Relaxed structures from a DFT study of the reaction Ru(dmpd)2* → Ru(dmpd)* + dmpd* on Ru(10-15) precovered with 5.9 NH per nm²

They can include metastable forms and reference structures, such as a clean host or a free molecule. Learned potentials proposed many of the starting structures, and made any amorphous part.

A slab (H10N10Ru100), relaxed in rev-vdW-DF2 with the first 50 atoms held:
120
Lattice="14.2115 0 0 -6.4626 11.9131 0 0 0 27.5" pbc="T T F"
Ru 7.378 0.919 6
Ru 6.086 3.301 6
Ru 4.793 5.684 6
Ru 3.501 8.067 6
Ru 2.208 10.449 6
Ru 0.273 0.148 6.134
Ru -1.02 2.53 6.134
Ru -2.312 4.913 6.134
Ru -3.605 7.296 6.134
Ru -4.897 9.678 6.134
Ru 4.793 1.058 6.803
Ru 3.501 3.441 6.803
Ru 2.208 5.824 6.803
Ru 0.916 8.206 6.803
Ru -0.377 10.589 6.803
Ru 11.899 0.287 6.937
Ru 10.607 2.67 6.937
Ru 9.314 5.053 6.937
Ru 8.022 7.435 6.937
Ru 6.729 9.818 6.937
Ru 2.208 1.198 7.607
Ru 0.916 3.581 7.607
Ru -0.377 5.963 7.607
Ru -1.669 8.346 7.607
Ru -2.962 10.729 7.607
Ru 9.314 0.427 7.741
Ru 8.022 2.81 7.741
Ru 6.729 5.192 7.741
Ru 5.437 7.575 7.741
Ru 4.144 9.957 7.741
Ru -0.377 1.338 8.41
Ru -1.669 3.72 8.41
Ru -2.962 6.103 8.41
Ru -4.254 8.485 8.41
Ru -5.547 10.868 8.41
Ru 6.729 0.567 8.544
Ru 5.437 2.949 8.544
Ru 4.144 5.332 8.544
Ru 2.852 7.714 8.544
Ru 1.559 10.097 8.544
Ru 11.25 1.477 9.214
Ru 9.957 3.86 9.214
Ru 8.665 6.242 9.214
Ru 7.372 8.625 9.214
Ru 6.08 11.008 9.214
Ru 4.144 0.706 9.348
Ru 2.852 3.089 9.348
Ru 1.559 5.471 9.348
Ru 0.267 7.854 9.348
Ru -1.026 10.237 9.348
Ru 8.699 1.621 10.043
Ru 7.364 4.008 10.001
Ru 6.081 6.377 9.999
Ru 4.803 8.78 10.025
Ru 3.499 11.145 9.99
Ru 1.56 0.867 10.125
Ru 0.267 3.223 10.119
Ru -1.021 5.615 10.099
Ru -2.321 7.992 10.111
Ru -3.598 10.364 10.126
Ru 6.061 1.754 10.806
Ru 4.778 4.13 10.783
Ru 3.493 6.517 10.77
Ru 2.207 8.917 10.795
Ru 0.905 11.274 10.807
Ru 13.187 0.991 10.936
Ru 11.851 3.357 10.944
Ru 10.596 5.747 10.937
Ru 9.316 8.12 10.94
Ru 8.006 10.511 10.933
Ru 3.47 1.869 11.631
Ru 2.153 4.238 11.601
Ru 0.866 6.633 11.609
Ru -0.424 9.03 11.601
Ru -1.735 11.43 11.583
Ru 10.587 1.163 11.788
Ru 9.331 3.464 11.76
Ru 8.033 5.877 11.864
Ru 6.737 8.319 11.88
Ru 5.459 10.651 11.883
Ru -0.421 4.458 12.313
Ru -1.643 6.751 12.308
Ru 0.955 2.106 12.371
Ru -2.873 9.204 12.363
Ru -4.203 11.6 12.362
Ru 7.958 1.265 12.463
Ru 4.028 8.303 12.548
Ru 6.587 3.554 12.583
Ru 5.297 5.939 12.562
Ru 2.724 10.775 12.651
Ru 11.351 4.602 13.101
Ru 12.578 2.297 13.155
Ru 4.148 3.789 13.22
N 8.303 4.358 13.218
Ru 2.829 6.162 13.228
N 6.912 6.843 13.23
Ru 10.1 6.97 13.151
N 4.367 11.713 13.227
Ru 5.425 1.455 13.326
Ru 8.77 9.436 13.296
Ru 0.265 10.886 13.321
Ru 7.512 11.722 13.288
Ru 1.617 8.59 13.351
N 6.635 9.772 13.369
N -0.012 1.648 14.077
N -3.756 8.669 14.089
H 8.589 4.49 14.197
H 7.194 6.972 14.211
H 6.164 9.51 14.245
N -4.979 11.185 14.185
H 4.662 11.878 14.197
N 3.192 7.762 14.355
N 1.822 10.287 14.409
N 5.927 0.189 14.65
H 0.418 1.858 14.985
H -3.344 8.932 14.992
H -4.58 11.4 15.108
H 3.494 7.949 15.316
H 2.141 10.441 15.373
H 6.338 0.403 15.57
